DFT results

Calculations on a chemically disordered alloy of GexSi1−xO2 (x = 0.619) (P4_2/mnm) with DFT (r2SCAN) yield a mixing energy of 21.1 meV/atom, an interaction parameter of 0.269 eV per shared site, a density of 5.57 g/cm³ and a volume above Vegard's law of 0.1 %.

Calculations on a chemically disordered alloy of CaAl2.5Ga1.5O7 (C2/c) with DFT (r2SCAN) yield a mixing energy of 3.1 meV/atom, an interaction parameter of 0.039 eV per shared site, a density of 3.50 g/cm³ and a volume above Vegard's law of -0.1 %.

Calculations on a chemically disordered alloy of MgxZn1−xTe (x = 0.114) (P6_3mc) with r2SCAN+rVV10 yield a mixing energy of 7.0 meV/atom, an interaction parameter of 0.139 eV per shared site, a density of 5.45 g/cm³ and a volume above Vegard's law of 0.0 %.

With r2SCAN+U, we obtain for a random alloy of GdNi0.5Fe0.5O3 (Pnma) a mixing energy of 14.8 meV/atom, an interaction parameter of 0.297 eV per shared site, a net spin moment of 2.00 μB/atom, a density of 7.75 g/cm³ and a volume above Vegard's law of 0.5 %.

Calculations on a random alloy of CuGa0.75B0.25S2 (I-42d) with DFT (r2SCAN) yield a mixing energy of 23.9 meV/atom, an interaction parameter of 0.509 eV per shared site, a density of 4.36 g/cm³ and a volume above Vegard's law of 0.1 %.

With DFT (r2SCAN), we obtain for a chemically disordered alloy of Co2FeAl0.75Si0.25 (Fm-3m) a mixing energy of -15.4 meV/atom, an interaction parameter of -0.329 eV per shared site, a net spin moment of 1.31 μB/atom, a density of 7.43 g/cm³ and a volume above Vegard's law of -0.1 %.

Calculations on a chemically disordered alloy of Cu2ZnSn0.5Ge0.5S4 (I-4) with DFT (r2SCAN) yield a mixing energy of 2.4 meV/atom, an interaction parameter of 0.076 eV per shared site, a density of 4.51 g/cm³ and a volume above Vegard's law of 0.0 %.

With r2SCAN+rVV10, we obtain for a chemically disordered alloy of HfxPt1−xSe2 (x = 0.762) (P-3m1) a mixing energy of 46.9 meV/atom, an interaction parameter of 0.775 eV per shared site, a net spin moment of 0.00 μB/atom, a density of 7.67 g/cm³ and a volume above Vegard's law of 1.4 %.

With DFT (r2SCAN), we obtain for a chemically disordered alloy of (InxLu1−x)2O3 (x = 0.104) (Ia-3) a mixing energy of 9.1 meV/atom, an interaction parameter of 0.243 eV per shared site, a density of 9.26 g/cm³ and a volume above Vegard's law of 0.1 %.

With DFT (r2SCAN), we obtain for a chemically disordered alloy of CaxMg1−xO (x = 0.754) (Fm-3m) a mixing energy of 75.4 meV/atom, an interaction parameter of 0.813 eV per shared site, a density of 3.40 g/cm³ and a volume above Vegard's law of 1.5 %.

With DFT (r2SCAN), we obtain for a random alloy of Al0.75Mo0.25P (F-43m) a mixing energy of 85.4 meV/atom, an interaction parameter of 0.911 eV per shared site, a density of 3.05 g/cm³ and a volume above Vegard's law of 0.0 %.

With r2SCAN+rVV10, we obtain for a random alloy of Pb0.743Sn0.257Te (Fm-3m) a mixing energy of 3.3 meV/atom, an interaction parameter of 0.034 eV per shared site, a density of 7.72 g/cm³ and a volume above Vegard's law of 0.1 %.

Calculations on a chemically disordered alloy of Zr5ZnSn2.167Sb0.833 (P6_3/mcm) with DFT (r2SCAN) yield a mixing energy of -6.9 meV/atom, an interaction parameter of -0.103 eV per shared site, a density of 7.66 g/cm³ and a volume above Vegard's law of -0.1 %.

With r2SCAN+U, we obtain for a chemically disordered alloy of NixCu1−xWO4 (x = 0.75) (P2/c) a mixing energy of 5.8 meV/atom, an interaction parameter of 0.187 eV per shared site, a net spin moment of 0.00 μB/atom, a density of 7.92 g/cm³ and a volume above Vegard's law of -0.8 %.

With DFT (r2SCAN), we obtain for a random alloy of GdYWO6 (P212121) a mixing energy of 1.0 meV/atom, an interaction parameter of 0.017 eV per shared site, a net spin moment of 0.00 μB/atom, a density of 7.34 g/cm³ and a volume above Vegard's law of 0.0 %.

Calculations on a chemically disordered alloy of CuInxGa1−xSe2 (x = 0.125) (I-42d) with DFT (r2SCAN) yield a mixing energy of 2.8 meV/atom, an interaction parameter of 0.104 eV per shared site, a density of 5.56 g/cm³ and a volume above Vegard's law of 0.0 %.

With DFT (r2SCAN), we obtain for a chemically disordered alloy of GexPt1−xO2 (x = 0.5) (P4_2/mnm) (remark: The cell didn't keep the structure that is given, since the atoms of one kind of site moved 0.14 Å together, so its values are those of a distorted form) a mixing energy of 2.1 meV/atom, an interaction parameter of 0.025 eV per shared site, a net spin moment of 0.00 μB/atom, a density of 9.11 g/cm³ and a volume above Vegard's law of -0.1 %.

Calculations on a random alloy of V3Si0.25Ir0.75 (Pm-3n) with DFT (r2SCAN) yield a mixing energy of 3.9 meV/atom, an interaction parameter of 0.082 eV per shared site, a net spin moment of 0.00 μB/atom, a density of 9.51 g/cm³ and a volume above Vegard's law of -0.1 %.

Calculations on a random alloy of MnCoSi0.5Ge0.5 (Pnma) with DFT (r2SCAN) yield a mixing energy of 1.7 meV/atom, an interaction parameter of 0.021 eV per shared site, a net spin moment of 1.33 μB/atom, a density of 7.28 g/cm³ and a volume above Vegard's law of 0.0 %.

With DFT (r2SCAN), we obtain for a chemically disordered alloy of Ta1.5V1.5B2 (P4/mbm) a mixing energy of 61.9 meV/atom, an interaction parameter of 0.412 eV per shared site, a density of 10.89 g/cm³ and a volume above Vegard's law of 1.4 %.

With DFT (r2SCAN), we obtain for a chemically disordered alloy of FePt1−xPdx (x = 0.5) (P4/mmm) a mixing energy of -8.7 meV/atom, an interaction parameter of -0.069 eV per shared site, a net spin moment of 1.78 μB/atom, a density of 12.4 g/cm³ and a volume above Vegard's law of 0.2 %.

With DFT (r2SCAN), we obtain for a chemically disordered alloy of Nb1−xVx (x = 0.75) (Im-3m) a mixing energy of 48.6 meV/atom, an interaction parameter of 0.259 eV per shared site, a density of 7.04 g/cm³ and a volume above Vegard's law of 1.0 %.

Calculations on a chemically disordered alloy of MgxMn1−xTe (x = 0.75) (P6_3mc) with r2SCAN+rVV10 yield a mixing energy of 4.9 meV/atom, an interaction parameter of 0.052 eV per shared site, a density of 4.03 g/cm³ and a volume above Vegard's law of 0.2 %.

With r2SCAN+rVV10, we obtain for a chemically disordered alloy of InxAl1−xP (x = 0.492) (F-43m) a mixing energy of 10.4 meV/atom, an interaction parameter of 0.084 eV per shared site, a density of 3.70 g/cm³ and a volume above Vegard's law of -0.5 %.